{"formula": "Ba₂InPbP", "sg": "P2₁/m", "xc": "r²SCAN+rVV10", "permittivity at 633 nm (ε1)": 6.8, "permittivity at 633 nm (ε2)": 12}
{"formula": "Hf₂Ni₄AlSi₃", "sg": "P4̄m2", "xc": "r2SCAN meta-GGA", "permittivity at 633 nm (ε1)": 3.9, "permittivity at 633 nm (ε2)": 13}
{"formula": "Hf₃Mn₂In", "sg": "P4/mmm", "xc": "r2SCAN meta-GGA", "permittivity at 633 nm (ε1)": 15, "permittivity at 633 nm (ε2)": 24}
{"formula": "HgSnSe", "sg": "Cmcm", "xc": "r²SCAN+rVV10", "permittivity at 633 nm (ε1)": 15, "permittivity at 633 nm (ε2)": 23}
{"formula": "Ba₃Rh₄Sn₄", "sg": "I4̄3m", "xc": "r2SCAN meta-GGA", "permittivity at 633 nm (ε1)": 3.6, "permittivity at 633 nm (ε2)": 14}
{"formula": "Cu₂Sn", "sg": "P4/nmm", "xc": "r2SCAN meta-GGA", "permittivity at 633 nm (ε1)": -12, "permittivity at 633 nm (ε2)": 10}
{"formula": "La₂Pt₃Al₄Ge", "sg": "P4̄m2", "xc": "r2SCAN meta-GGA", "permittivity at 633 nm (ε1)": -2.9, "permittivity at 633 nm (ε2)": 17}
{"formula": "AuAs₃Te₄", "sg": "I4/mmm", "xc": "r²SCAN+rVV10", "permittivity at 633 nm (ε1)": -37, "permittivity at 633 nm (ε2)": 17}
{"formula": "Cu₅Au₆Ge", "sg": "Cmmm", "xc": "r2SCAN meta-GGA", "permittivity at 633 nm (ε1)": -12, "permittivity at 633 nm (ε2)": 8.8}
{"formula": "Ti₄Ta₂WMo₂", "sg": "P1̄", "xc": "r2SCAN meta-GGA", "permittivity at 633 nm (ε1)": -4.9, "permittivity at 633 nm (ε2)": 20}
{"formula": "ordered Zr₀.₂₅Ti₀.₇₅Au", "sg": "P4mm", "xc": "r2SCAN meta-GGA", "permittivity at 633 nm (ε1)": 3.2, "permittivity at 633 nm (ε2)": 26}
{"formula": "Ba₄ZnSi₃", "sg": "Pmm2", "xc": "r2SCAN meta-GGA", "permittivity at 633 nm (ε1)": 5.6, "permittivity at 633 nm (ε2)": 12}
{"formula": "Ti2ReOs", "sg": "Fm-3m", "xc": "r2SCAN meta-GGA", "permittivity at 633 nm (ε1)": 15, "permittivity at 633 nm (ε2)": 27}
{"formula": "Ti4Rh3Pd2", "sg": "C2/m", "xc": "r2SCAN meta-GGA", "permittivity at 633 nm (ε1)": 7.0, "permittivity at 633 nm (ε2)": 24}
{"formula": "MgNiZn11", "sg": "C2/m", "xc": "r2SCAN meta-GGA", "permittivity at 633 nm (ε1)": -17, "permittivity at 633 nm (ε2)": 26}
{"formula": "Ca₂Au₂Al₆Si₃", "sg": "I4mm", "xc": "r2SCAN meta-GGA", "permittivity at 633 nm (ε1)": 4.7, "permittivity at 633 nm (ε2)": 23}